According to r2SCAN, monoclinic Sc6PTe3S2 (C2/m) has a states at the Fermi level of 0.41 per eV per atom.
At the r2SCAN level, orthorhombic Y-Cu-Ga compound Y2Cu2Ga (Immm) shows a states at the Fermi level of 0.61 per eV per atom.
At the r2SCAN level, tetragonal Y-Cu-Zn compound Y2CuZn7 (P-4m2) shows a states at the Fermi level of 0.50 per eV per atom.
At the r2SCAN level, orthorhombic V-Cr-Rh compound V6CrRh (Cmmm) shows a states at the Fermi level of 0.70 per eV per atom.
According to r2SCAN, Ca2CoRh4B4 (Fmmm) has a states at the Fermi level of 0.35 per eV per atom.
At the r2SCAN level, cubic Pd-Al compound PdAl2 (Fm-3m) shows a states at the Fermi level of 0.37 per eV per atom.
According to r2SCAN, tetragonal Sr-Rh-Cu-Sn compound Sr2RhCu3Sn4 (P-4m2) has a states at the Fermi level of 0.45 per eV per atom.
According to r2SCAN, orthorhombic Y5P4Te (Immm) has a states at the Fermi level of 0.19 per eV per atom.
According to r2SCAN, tetragonal strontium iridium platinum germanide Sr2Ir3PtGe4 (P-4m2) has a states at the Fermi level of 0.57 per eV per atom.
At the r2SCAN level, tetragonal Ba-Ir-Au-Sn compound Ba2IrAu3Sn4 (P-4m2) shows a states at the Fermi level of 0.54 per eV per atom.
At the r2SCAN level, tetragonal ytterbium fluoride YbF2 (P42/mnm) shows a states at the Fermi level of 0.84 per eV per atom.
At the r2SCAN level, NiPd4In5 (P4/mmm) shows a states at the Fermi level of 0.33 per eV per atom.